DFT results

r2SCAN gives Sn3Ge5O12 (R-3) a net spin moment of 0.00 μB per atom.
r2SCAN predicts that Sc3WRu4 (R-3m) has a shear modulus μ of 97 GPa and a Young's modulus (Y) of 248 GPa.